Q: What does r2SCAN+rVV10 give for the band of the Si-O stretch of OH bonded to La and Si (mixed with the motion of the slab's own bonds; the higher in wavenumber of 2 such; one mode per cell) at the reacting site after the step La-O-H* + HfCl4 → La-O-HfCl3* + HCl (earlier: LaCp3 binds at O-H and loses Cp as CpH, then H2O replaces the grafted group's Cp with OH, releasing CpH (twice)) on α-cristobalite SiO2(101) with 4.9 single silanols per nm² (1.6 nm² cell) (remark: not checked against measurements; the product may have lower forms)?
A: The IIR per cell (E ⊥ surface) is 61 km/mol.